Simulation summary

When Y₃Ca₂S₆ (C2/m) is calculated with r2SCAN meta-GGA, the yttrium 4d occupation number per atom is 1.9, the sulfur 3p occupation number per atom is 5.0 and the occupied S 3p band center relative to the Fermi level is -4.53 eV.
We ran r2SCAN meta-GGA on V₃PN (Cmcm) and found that its vanadium 3d occupation number per atom is 3.9, its occupied V 3d band center relative to the Fermi level is -2.65 eV, its phosphorus 3p occupation number per atom is 3.7, its occupied P 3p band center relative to the Fermi level is -5.33 eV, its nitrogen 2p occupation number per atom is 4.1 and its occupied N 2p band center relative to the Fermi level is -6.27 eV.